DFT results

## Ca₄PdAu₂Ag in R3̄m
DFT (LDA) results
density of states N(E) averaged over approximately EF ± 0.4 eV: 0.546 states/eV per atom

## Ga₅AsNSb₃ in Cm
DFT-PBEsol results
remark: doubtful: the cell and its end members may not have kept one structure
enthalpy of mixing ΔH_mix from the Cm end members Ga₅As₂Sb₃ and Ga₅N₂Sb₃: 0.107 meV atom⁻¹

## RaB2SnO6 in R-3, neutral B interstitial, 40-atom cell
PBEsol0 results
remark: doubtful: the cell's symmetry or starting geometry may have kept it from a lower structure
calculated electronic gap between occupied and empty levels: 0.000 eV

## ordered Ga₂.₅Al₁.₅N₃P in Cm, C replacing P (C_P) (next to 3 Al and 1 Ga), 1 in 4
DFT-HSE06 results
density of states N(E) averaged over approximately EF ± 0.4 eV: 0.052 states/eV per atom

## V₂ZnN in P6₃/mmc
PET-MAD-S 1.6 (machine-learned potential) results
volume: 12 A^3/atom

## La₁₄InSn in P4/mmm, neutral vacancy on the La sublattice (V_La) (site 4 of 5), 32-atom cell, from the pure elements
DFT-PBEsol results
formation energy: 1.6 eV

## LaAg₂Al₂ in Fmmm
r2SCAN+D3(BJ)-ATM results
density of states N(E) averaged over approximately EF ± 0.4 eV: 0.533 states/eV per atom

## TiV₂, film with its surfaces parallel to the (110) planes, about 9 Å thick, with Sc for the outermost Ti
DFT-PBEsol results
calculated band gap: 0.0 eV

## CuNiIrS₄ in Imma, Rh replacing Ir (Rh_Ir), 1 in 4
DFT-r2SCAN results
a: 6.816 Å
b-axis length: 6.932 Å
unit cell dimension c: 9.656 Å
average bond length at the dopant site (6 nearest neighbors): 2.353 Å
relative variation of the volume per atom: -0.186 %

## scheelite-type yttrium vanadate in I4₁/a, neutral vacancy on the Y sublattice (v_Y), 24-atom cell
PBEsol+SOC results
M_tot per cell: 2.999 μ_B
maximum atom-resolved spin moment: 0.368 μ_B
highest atom-resolved orbital moment mL in absolute value: 0.002 μ_B

## SrMo₄W₂S₈ in P1̄
MACE-MPA-0 (machine-learned potential) results
volume: 19 A^3/atom

## K₂RuF₂Cl₄ in C2/m, Cs replacing K (Cs_K), 1 in 8
DFT-r2SCAN results
calculated maximum gap around the Fermi energy: 0.745 eV
calculated electronic gap between occupied and empty levels: 0.705 eV

## HfFe₄Pt in F4̄3m, neutral Pt antisite on the Fe site (Pt_Fe), 24-atom cell, from the pure elements
MS-B86bl results
remark: doubtful: it includes the strain energy of another functional's geometry
formation energy: -1.0 eV

## ScPd₂AgGa₂ in P3̄m1, neutral Pd antisite on the Ga site (Pd_Ga), 36-atom cell
DFT-r2SCAN results
mean radial displacement of the defect's first coordination shell (positive outward): -0.021 Å
largest displacement magnitude among host-lattice atoms: 0.270 Å

## Ag2ZnSnS4 in I-42m, Hg substituting for Ag, 1 in 8
PET-OMat-S+D3(BJ) (machine-learned potential) results
substitutional energy: 0.4 eV

## Rh₃Ni₄, film with its surfaces parallel to the (001) planes, about 12 Å thick ({100} on the underlying cubic axes)
DFT-HSE06 results
calculated band gap: 0.0 eV

## Mg2CoH5 in P4/nmm, Fe substituting for Co, 1 in 8
SCAN results
calculated maximum gap around the Fermi energy: 0.307 eV
calculated electronic gap between occupied and empty levels: 0.307 eV
experiment: undoped Mg2CoH5 (P4/nmm): band gap 2.0 eV (empty Mg p-states to valence band edge, X-ray absorption and emission)

## Ta₂S in P4/nmm, nanosheet, 1 layer
r2SCAN+D3(BJ) results
energy of cleavage: 1.0 J/m^2

## pyrochlore indium pyrosilicate, Cr replacing Si (Cr_Si), 1 in 8
DFT-HSE06 results
calculated electronic gap between occupied and empty levels: 2.316 eV
M_tot per cell: 2 μ_B
maximum atom-resolved spin moment: 1.791 μ_B

## La2Au3Zn4Ga in P-4m2, neutral Au vacancy (4-fold site), 30-atom cell
DFT-r2SCAN results
mean radial displacement of the defect's first coordination shell (positive outward): -0.167 Å
largest displacement magnitude among host-lattice atoms: 0.251 Å

## InGa₆P₃As₄ in Cm, Sn replacing Ga (Sn_Ga) (site 1 of 6), 1 in 18
DFT-HSE06 results
remark: doubtful: the k-mesh, or the interpolation on it, may be too coarse
calculated maximum gap around the Fermi energy: 0.714 eV

## LaPb in I4₁/amd, (001) surface plane, 16.6 Å film
DFT-PBEsol results
surface energy: 0.6 J/m^2

## CoAg3Zn4 in P4/mmm
PBEsol+DMFT results
max. long-lived d moment (PM state): 0.211 μ_B
max. instantaneous d moment: 1.348 μ_B
m*/m_band: 1.258

## Ag3BrI2 in Imm2
DFT-r2SCAN results
calculated band gap: 1.7 eV

## GaAl₂N₃ in C2/m, (100) surface plane, 18.5 Å film
DFT-HSE06 results
electron affinity χ: 2.1 eV

## Ag3AuIn8 in Ibam
DFT-PBEsol results
E_f: -0.1 eV atom⁻¹

## Cr4BC in Fdd2
DFT-r2SCAN results
D_calc: 7.116 g/cm^3
mean nearest-neighbor separation: 2.130 Å
a: 4.140 Å
b-axis length: 7.287 Å
unit cell dimension c: 14.28 Å
average distance between B and its 10 nearest neighbours: 2.150 Å

## Y₂SbTe in P4/mmm
DFT-PBEsol results
volume: 28 A^3/atom

## InAl₂As₃ in Cc, Pb replacing In (Pb_In), 1 in 8
DFT-r2SCAN results
a: 7.131 Å
b-axis length: 12.41 Å
unit cell dimension c: 7.118 Å
average bond length at the dopant site (4 nearest neighbors): 2.782 Å
relative variation of the volume per atom: 0.882 %

## KAs in P2₁2₁2₁, (001) surface plane, 17.3 Å film
HISS results
E_vac − E_VBM: 2.3 eV

## VRh2Ga in I4/mmm
BLYP results
density of states N(E) averaged over approximately EF ± 0.4 eV: 0.854 states/eV per atom
spin polarization near the Fermi level: 37.12 %
maximum atom-resolved spin moment: 0.454 μ_B

## Cu₂ZnSnSe₃Te in Cm
DFT-HSE06 results
density of states N(E) averaged over approximately EF ± 0.4 eV: 0.013 states/eV per atom